Simulation summary

FeCoPt6 in Fm-3m | PBEsol+DMFT | max. long-lived d moment (PM state) 2.973 μ_B | largest equal-time local magnetic moment of any d shell 3.116 μ_B
Mg2TiAu3 in P4/mmm, (110) facet, 6.7 Å thick layer | PBEsol+DMFT | max. long-lived d moment (PM state) 0.811 μ_B | largest equal-time local magnetic moment of any d shell 1.842 μ_B | quasiparticle mass enhancement 1.488
Ni3Ge2 in R-3m | PBEsol+DMFT | max. long-lived d moment (PM state) 0.064 μ_B | largest equal-time local magnetic moment of any d shell 0.995 μ_B | quasiparticle mass enhancement 1.283
TiTe4 in P4/mcc | PBEsol+DMFT | max. long-lived d moment (PM state) 0.075 μ_B | largest equal-time local magnetic moment of any d shell 1.614 μ_B | quasiparticle mass enhancement 1.050
Hf4CrN3 in P63/mmc, C dopant on a N site (site 2 of 2), C doping level: 5.56% | PBEsol+DMFT | max. long-lived d moment (PM state) 3.165 μ_B | largest equal-time local magnetic moment of any d shell 3.544 μ_B
Co4Al3Ge in Pmmm, neutral Ge on the Al site (next to 6 Al and 8 Co), 32-atom simulation cell | PBEsol+DMFT | max. long-lived d moment (PM state) 0.311 μ_B | largest equal-time local magnetic moment of any d shell 1.346 μ_B
Hf4CoAg in P4/mmm, Cu dopant on an Ag site, 1 of 4 replaced | PBEsol+DMFT | max. long-lived d moment (PM state) 0.543 μ_B | largest equal-time local magnetic moment of any d shell 1.512 μ_B
L21 TiCo2Al, (110) facet, 8.1 Å thick layer | PBEsol+DMFT | max. long-lived d moment (PM state) 0.265 μ_B | largest equal-time local magnetic moment of any d shell 1.607 μ_B | quasiparticle mass enhancement 1.405
Ag4Cu3Ni2 in C2/m | PBEsol+DMFT | max. long-lived d moment (PM state) 0.239 μ_B | largest equal-time local magnetic moment of any d shell 0.982 μ_B | quasiparticle mass enhancement 1.655
TaIr2, thin (010)-oriented layer, ≈12 Å thick, Ir → Rh substitution at the outermost Ir sites | PBEsol+DMFT | max. long-lived d moment (PM state) 0.056 μ_B | largest equal-time local magnetic moment of any d shell 1.220 μ_B | quasiparticle mass enhancement 1.029
Hf5MoN6 in P-62m | PBEsol+DMFT | max. long-lived d moment (PM state) 0.099 μ_B | largest equal-time local magnetic moment of any d shell 1.621 μ_B | quasiparticle mass enhancement 1.031
Fe2CoPt2Ni in P4mm, (110) facet, 5.6 Å thick layer | PBEsol+DMFT | max. long-lived d moment (PM state) 2.921 μ_B | largest equal-time local magnetic moment of any d shell 3.040 μ_B
BaFe2H6 in P6/mmm, (10-11) facet, 12.3 Å thick layer | PBEsol+DMFT | max. long-lived d moment (PM state) 2.565 μ_B | largest equal-time local magnetic moment of any d shell 2.744 μ_B
K3Ni2F7 in I4/mmm, O substituting for F (site 3 of 3), 1 in 14 | PBEsol+DMFT (remark: not the ground state) | max. long-lived d moment (PM state) 1.924 μ_B | largest equal-time local magnetic moment of any d shell 1.943 μ_B
SrCoSi in P4/nmm | PBEsol+DMFT | max. long-lived d moment (PM state) 0.088 μ_B | largest equal-time local magnetic moment of any d shell 1.348 μ_B | quasiparticle mass enhancement 1.129
FePtPdCu in I-4m2 | PBEsol+DMFT | max. long-lived d moment (PM state) 2.879 μ_B | largest equal-time local magnetic moment of any d shell 3.010 μ_B
Ca3MnNiO6 in R-3c | PBEsol+DMFT (remark: not the ground state) | max. long-lived d moment (PM state) 2.926 μ_B | largest equal-time local magnetic moment of any d shell 3.125 μ_B
MnSe in Pmm2 | PBEsol+DMFT | max. long-lived d moment (PM state) 4.773 μ_B | largest equal-time local magnetic moment of any d shell 4.796 μ_B
Sr2NbO4 in I4/mmm, neutral O vacancy (next to 1 Nb), 35-atom cell | PBEsol+DMFT | max. long-lived d moment (PM state) 1.023 μ_B | largest equal-time local magnetic moment of any d shell 1.827 μ_B
MoFeIr6 in P4/mmm | PBEsol+DMFT (remark: not the ground state) | max. long-lived d moment (PM state) 2.182 μ_B | largest equal-time local magnetic moment of any d shell 2.579 μ_B
CdIn2O4 in I41/amd, Ru substituting for In, 1 in 8 | PBEsol+DMFT | max. long-lived d moment (PM state) 0.948 μ_B | largest equal-time local magnetic moment of any d shell 1.357 μ_B
CrHfAs2 in P-3m1, Zr dopant on a Hf site, 1 of 8 replaced | PBEsol+DMFT | max. long-lived d moment (PM state) 3.281 μ_B | largest equal-time local magnetic moment of any d shell 3.534 μ_B
Fe4Co3Mn in Pmmm | PBEsol+DMFT | max. long-lived d moment (PM state) 2.781 μ_B | largest equal-time local magnetic moment of any d shell 3.190 μ_B
Ta2V3Cu in R-3m | PBEsol+DMFT | max. long-lived d moment (PM state) 0.277 μ_B | largest equal-time local magnetic moment of any d shell 1.890 μ_B | quasiparticle mass enhancement 1.191